- homogeneous gas reaction in which GeH₃Cl and BH₃ swap ligands to yield GeH₄ and BH₂Cl: ωB97X-D3(BJ) Ge-H distance (new bond in the first product) 1.53 Å, Ge-H Mayer bond order (new bond in the first product) 0.96, Hirshfeld charge on the Ge in the first product 0.24 e
- the transition state in the aqueous cleavage of the Ge-H bond of GeH2(GeH3)-H (a cluster model of germanium) by water (helped by H3PO4), 3 further explicit waters, etchant at 1 mol/L, direct path with no adduct; at this point: Ge-O forms, Ge-H breaks and 2 H transfers: B3LYP-D4/C-PCM Ge-H distance (bond to the leaving group) 1.788 Å, magnitude of the imaginary frequency 761 cm-1, Ge-O distance (forming bond) 2.293 Å, angle between the forming bond and the bond to the leaving group 174 degrees
- first transition state in the aqueous cleavage of the Ge-H bond of Ge(SiH3)3-H (a cluster model of SiGe) by NH2O⁻, 3 further explicit waters, etchant at 1 mol/L, associative path; at this point: Ge-O forms: B3LYP-D4/C-PCM Ge-H distance (bond to the leaving group) 1.545 Å, magnitude of the imaginary frequency 52 cm-1, Ge-O distance (forming bond) 2.586 Å, angle between the forming bond and the bond to the leaving group 74 degrees
- gas-phase oxidative addition of GeH₄ to Ir(acac)(CO)₂ to give IrH(GeH₃)(acac)(CO)₂, acac: acetylacetonate: ωB97X-D3(BJ) Ge-H distance (broken bond, in the product) 2.79 Å, Ge-H Mayer bond order (broken bond, in the product) 0.05, Ir-Ge distance (new bond in the product) 2.46 Å, Ir-Ge Mayer bond order (new bond in the product) 0.79, Ir-H distance (new bond in the product) 1.58 Å, Ir-H Mayer bond order (new bond in the product) 0.86